Simulation summary

r2SCAN+rVV10 run on pristine p(2×2)-reconstructed Ge(100) with buckled dimers, surface Ge atom (bonded to 3 Ge, and to N of the adsorbate; 0.6 Å below the adsorbate-free surface's top heavy atom; one of 3 alike) beside the adsorbed product of the step Hf(NEtMe)4 → Hf(NEtMe)3* + NEtMe*, adsorbate coverage of 0.78 per nm² (remark: the product may have lower forms) finished: min. Ge-Ge bond distance = 2.45 angstrom, maximum Ge–Ge bond length = 2.55 angstrom, Ge(surface)-N(adsorbate) bond distance = 2.02 angstrom
r2SCAN+rVV10 run on Si0.5Ge0.5(100)-(2×1), with one H on each dimer atom, surface Ge atom (bonded to 2 Ge and Si; 0.2 Å above the adsorbate-free surface's top heavy atom) beside reacted 1,3-dimethylimidazol-2-ylidene (turned into C5H9N2 (with H from the slab, with no bond to the surface)), coverage 0.82 per nm² (remark: one random arrangement of the alloy; other products may be lower) finished: min. Ge-Ge bond distance = 2.47 angstrom, maximum Ge–Ge bond length = 2.48 angstrom, bond length d(Ge-Si) = 2.48 angstrom